{"formula": "1L-GeS in the SnS-type phase", "case": "relaxed from a polar start", "xc": "DFT (r2SCAN)", "remark": "not checked against measurements", "valence band maximum relative to the vacuum above [eV]": -5.357, "conduction band minimum relative to the vacuum above [eV]": -3.302}
{"formula": "single layer of Ga2S3 adopting an α-In2Se3-type lattice", "case": "at +4% biaxial strain, relaxed from a polar start, fourfold metal below and sixfold above", "xc": "DFT-PBEsol", "remark": "not checked against measurements", "valence band maximum relative to the vacuum above [eV]": -7.001, "conduction band minimum relative to the vacuum above [eV]": -5.624}
{"formula": "parallel bilayer of GaSe-type AlS on H-MoTe2 in AbA BccB stacking", "case": "sites lettered from the bottom, anions in capitals, strained to a common lattice", "xc": "optB86b-vdW", "remark": "not checked against measurements", "valence band maximum relative to the vacuum above [eV]": -5.013, "conduction band minimum relative to the vacuum above [eV]": -4.304}
{"formula": "rhombohedral-stacked MoS2 bilayer in the AbA BcB configuration", "case": "under a vertical pressure of 1 GPa, sites lettered from the bottom, anions in capitals", "xc": "rev-vdW-DF2", "remark": "not checked against measurements", "valence band maximum relative to the vacuum above [eV]": -5.660, "conduction band minimum relative to the vacuum above [eV]": -4.495}